First-principles data

amorphous SiO$_{2}$ with 4.1 OH/nm², reaction O-H* + Hf(MeCp)2Me(OMe) → O-Hf(MeCp)2Me* + MeOH (Hf(MeCp)2Me(OMe) = methoxo(methyl)bis(methylcyclopentadienyl)hafnium), 1.45 nm² cell
functional: rev-vdW-DF2//r2SCAN+rVV10
remark: not checked against measurements; one patch of a glass that a learned potential made; the reference surface relaxed to a lower form; the slab has a lower form
reaction energy with the products still adsorbed, referenced to the separated reactants: -1.04 eV
reaction energy to the fully separated products, referenced to the separated reactants: -0.98 eV
E$_{des}$ of the gaseous product: 0.06 eV

AlN (wurtzite), Ca content 8.33% and Si content 8.33% of cation sites, (0001) film at -2% biaxial strain, one quasi-random Al40Ca4Si4N48 cell
functional: LDA
remark: the same calculation in r2SCAN+rVV10 missed its lab check
ε$_{∞}$,⊥: 4.61
electronic dielectric constant along [0001]: 4.86

the gas-phase dissociative ionization e⁻ + InMe2 → InMe⁺ + CH3 + 2 e⁻
functional: CCSD(T)//ωB97X-D3(BJ)
remark: not checked against measurements
thermochemical reaction threshold ΔE(0 K): 8.45 eV

LuNi$_{4}$B (P6/mmm)
functional: TASK
remark: not checked against measurements
specific Sharvin conductance, (0001) plane: 0.668 ×10¹⁵ S/m²
specific Sharvin conductance, (10-10) plane: 0.363 ×10¹⁵ S/m²
specific Sharvin conductance, (11-20) plane: 0.366 ×10¹⁵ S/m²
specific Sharvin conductance, (10-11) plane: 0.512 ×10¹⁵ S/m²
direction-averaged specific Sharvin conductance: 0.507 ×10¹⁵ S/m²